{"compound": "YRuCu", "space_group": "C2/m", "system": "Ti substituting for Y, 1 in 12", "method": "r²SCAN+SOC", "average DOS within approximately ±0.4 eV of the Fermi level [states/eV per atom]": 0.661}
{"compound": "molybdenum ditelluride", "space_group": "P-6m2", "system": "scandium on the molybdenum site (ScMo) (site 2 of 3), 1 in 12", "method": "r²SCAN+rVV10", "unit-cell edge length a [angstrom]": 3.580, "c lattice constant [angstrom]": 28.54, "average bond length at the dopant site (6 nearest neighbors) [angstrom]": 2.844, "volumetric strain based on volume per atom [%]": 1.266}
{"compound": "BaMo2F8", "space_group": "Immm", "system": "neutral copper interstitial (Cu_i), 33-atom cell", "method": "mBEEF", "remark": "not the ground state", "cell spin magnetic moment [μ_B]": 19, "maximum spin magnetic moment on a single atom [μ_B]": 3.238}
{"compound": "BaLaSi2 (100)", "space_group": "Cmcm", "system": "9.1 Å film", "method": "HSE06", "average DOS within approximately ±0.2 eV of the Fermi level [states/eV per atom]": 0.568}
{"compound": "Ga4BP4Sb", "system": "film, in (11-20) orientation,, about 8 Å thick (on the ordered crystal's own axes), with N for the outermost P", "method": "PBEsol", "mean NN distance [angstrom]": 2.030, "thickness d from the bottommost to the topmost atom [angstrom]": 6.956, "nearest-neighbour separation between a substitutional atom and the host film [angstrom]": 1.865}
{"compound": "Pb3Sn2S3Se2 (100)", "space_group": "I4mm", "system": "8.4 Å film", "method": "r2SCAN", "conduction band minimum below the vacuum level [eV]": 3.5}
{"compound": "HfPtAl", "space_group": "P-62c", "system": "Zr substituting for Hf, 1 in 12", "method": "HSEsol", "average DOS within approximately ±0.4 eV of the Fermi level [states/eV per atom]": 0.288}
{"compound": "TaRhP", "space_group": "Pnma", "system": "(001) surface, 3.6 Å film", "method": "r2SCAN", "surface energy [J m⁻²]": 2.2}
{"compound": "Ag2Al", "space_group": "P2/m", "method": "PBEsol", "remark": "doubtful: the k-mesh, or the interpolation on it, may be too coarse", "unit-cell edge length a [angstrom]": 4.173, "unit-cell edge length b [angstrom]": 3.714, "c lattice constant [angstrom]": 6.566}
{"compound": "Pt2ZnGa2 (100)", "space_group": "P4/mbm", "system": "13.9 Å film", "method": "PBEsol", "average DOS within approximately ±0.2 eV of the Fermi level [states/eV per atom]": 0.366}
{"compound": "Mg2Zn3S5", "space_group": "Imm2", "system": "(100) surface, 5.8 Å film", "method": "HISS", "calculated band gap [eV]": 4.3}
{"compound": "Sn2AsTe", "space_group": "R-3m", "method": "WC", "average DOS within approximately ±0.2 eV of the Fermi level [states/eV per atom]": 0.600, "mean carrier speed at the Fermi energy [10⁵ m/s]": 6.958}